Compound, Symmetry, System, Method, Result, experiment
SrPd₂Ge₂, I4/mmm, "Si replacing Ge (Si_Ge), 1 in 10", r²SCAN, ΔE_sub -0.11 eV, -
B1 RbF (001), -, 8.6 Å film, r²SCAN, "calculated direct gap E_g,dir 5.717 eV", "bulk RbF (rock salt, Fm-3m): band gap 10.3 eV (mostly low-temperature values)"
HfZrN₂ (110), P4/mmm, 4.6 Å film, GGA-PBE, N(E) within ~0.2 eV of E_F 0.511 states/eV per atom, -
marcasite FeS2, Pnnm, "neutral Fe vacancy, 24-atom cell", GGA-PBEsol, calculated largest energy gap near the Fermi level 0.210 eV; calculated HOMO-LUMO energy gap ΔE_HL 0.000 eV, -
wurtzite MgO, P63mc, "(10-10) surface, 11.4 Å film", r²SCAN, ionisation energy 5.66 eV, MgO (Fm-3m): ionisation energy 6.7 eV (MIES)
Mg₄AsBr₅, P-62m, -, r²SCAN, orientationally averaged effective hole mass (harmonic average) 1.779 mₑ; arithmetic mean of the Voigt and Reuss shear moduli 10.07 GPa; modulus of elasticity (Hill average) 27.24 GPa; single-crystal elastic constant C11 40.86 GPa; single-crystal elastic constant C12 33.61 GPa; single-crystal elastic constant C13 14.19 GPa, -
TiVC₂, R-3m, "neutral C vacancy (Vac_C), 28-atom cell, from the pure elements", PET-OMAD-S (machine-learned potential), defect formation energy 0.24 eV, -
wurtzite BP, P63mc, -, MACE-MPA-0 (machine-learned potential), formation energy per atom -0.40 eV per atom, "BP (phase not stated): formation enthalpy -27.6 kcal/mol (298 K, crystalline, fluorine bomb calorimetry)"
Sn7Ge, P-43m, -, GGA-PBE, calculated E_g 0.00 eV, -
TiMoTe4, P-6m2, "Bi substituting for Mo, 1 in 4", GGA-PBEsol, N(E) within ~0.4 eV of E_F 0.680 states/eV per atom, -
GeSiO₄, P-42₁m, -, GGA-PBEsol, "calculated direct gap E_g,dir 2.642 eV", -
CaI₂ (001), Pnnm, 11.4 Å film, HSE06@PBE, calculated E_g 4.67 eV, bulk CaI2 (P-3m1): band gap 6.0 eV